Calculated properties

We ran r2SCAN on Pb₂ZrTiO₆ (P4/mmm) (remark: doubtful) and found that its CBM effective mass is 0.82 m0.
When NaLiTaNbO6 (R3) is calculated with PBEsol, the CBM effective mass is 1.08 m0.
When SrSc₂ZrO₆ (R32) is calculated with LDA, the CBM effective mass is 0.69 m0.
We ran PBE+D3(BJ) on MgPbO₂ (P4mm) (on the lattice of MgSnO2) and found that its CBM effective mass is 0.55 m0.
We ran PBEsol on wurtzite MgO (at 6 GPa) and found that its CBM effective mass is 0.36 m0.
We ran rev-vdW-DF2 on MgGeO₂ (P4mm) and found that its CBM effective mass is 0.57 m0.
When HfSnO₄ (Pmma) (-3% biaxial strain in the (100) plane) is calculated with r2SCAN, the CBM effective mass is 0.75 m0.
When GeSiN2O (Cc) (+3% biaxial strain in the (001) plane) is calculated with LDA, the CBM effective mass is 0.43 m0.
When Pb₂HfZrO₆ (P4/mmm) is calculated with WC (remark: doubtful), the CBM effective mass is 0.27 m0.
Experimentally, unstrained TiO2 (anatase, I41/amd) has an electron mass of 1 m_e (approximate). When TiO₂ (P3₁21) (-0.5% uniaxial strain along [11-20]) is calculated with PBE, the CBM effective mass is 1.19 m0.
We ran revTPSS on Pb3Zn2S3Se2 (R3m) and found that its CBM effective mass is 0.55 m0.
When ordered Cd₀.₂₅Zn₀.₇₅F₂ (C2/m) is calculated with LDA, the CBM effective mass is 0.42 m0.
When CsNaHI (P4mm) is calculated with LDA, the CBM effective mass is 0.45 m0.
We ran PBE on MnMg2S3 (I-4m2) and found that its CBM effective mass is 2.18 m0.
We ran r2SCAN on Sc₄InGaN₆ (Pm) and found that its CBM effective mass is 0.47 m0.
When ordered Hf₀.₅Zr₀.₅O₂ (P2₁) (+1.6% biaxial strain in the (100) plane, other dimensions held) is calculated with PBE, the CBM effective mass is 1.47 m0.